Simulation summary

Compound, System, Method, Remark, Result
SiO2(101) surface in the α-cristobalite phase with a silanol number of 4.9 OH/nm² (single silanols), "etch step (*O)SiF3 + HCl(g) + NH3(g) → *OH + NH3(g) + SiClF3(g) (HCl breaking the last Si-O back bond, with NH3 as the proton's relay; once the site has reacted with 2 HF), 1.63 nm² supercell", HSE06-D3(BJ)//r²SCAN+rVV10 with a CCSD(T) cluster correction, r2SCAN+rVV10 missed its lab check on barriers; a higher saddle may lie on the way; the saddle covers only a later part of the step; the saddle covers only part of the step, reverse barrier (from an intermediate) 0.50 eV
Cl-terminated Si(001)-(2×1) stepped surface whose SB step edges are rebonded, "reaction PH3(g) + Cl* → PH2* + HCl(g) (exchange with a surface group; the two bonds swap partners) at a surface Si atom that is rebonded to a step, surface cell area 4.73 nm²", r²SCAN+rVV10, not checked against measurements; a higher saddle may lie on the way; the saddle covers only a later part of the step; the saddle covers only part of the step, reverse barrier (from the adsorbed products) 0.10 eV
a Si dangling bond (backed by three Si) near the interface of HfO2 on Si(001), "0.7 Å into the Si from interface 2, the lower (001) face of Si against HfO2, total charge 0, reaction: Si-F + H2O → Si-OH + HF", r²SCAN+rVV10, "one path at one site in one model; an end point may not be fully relaxed; more than one step, with one saddle converged; the path dips below its end; not checked against measurements", reverse barrier 0.54 eV
β-Si3N4(0001) with 6.0 F and 6.0 NH per nm², "etch step (*N)2SiF2 + HF(g) + HF(g) → (*N)SiF3 + *NH + HF(g) (HF breaking the Si-N back bond, with a second HF as the proton's relay; once the site has reacted with 1 HF; the site also has a dative bond to *NH2), 1.50 nm² cell", r²SCAN+rVV10, this method missed its lab check on barriers; a higher saddle may lie on the way; a lower path may exist; other bonds change too, reverse barrier (from the adsorbed products) 2.32 eV
"O3≡Si• dangling bond near the SiO2/Si0.75Ge0.25(110) interface, with the Si0.75Ge0.25 pseudomorphically strained to Si", "4.3 Å into the amorphous SiO2 from interface 2, total charge 0, reaction: Si-H + HCl → Si-Cl + H2", HSE06, one path at one site in one model; an end point may not be fully relaxed; not checked against measurements, reverse barrier 2.54 eV
•Si≡O3 defect near the SiO2/Si(001) interface, "3.1 Å into the amorphous SiO2 from interface 1, total charge 0, reaction: Si• + NH3 → Si-NH2 + H", r²SCAN+rVV10, one path at one site in one model; the bonds that change differ from those named; the products have a lower arrangement; not checked against measurements, reverse barrier 0.21 eV